Crystal & Theory & Remark & Activation energy for adatom exchange with a surface atom [eV] \\
\hline
single W adatom on Cu(100) with Ge in a quarter of its top layer & DFT (PBEsol) & not checked against measurements; the adatom is metastable, as it's lower once it enters or rearranges the surface; it may sink or react before it hops; functionals disagree on its spin; the added element's arrangement is assumed & 0.080 \\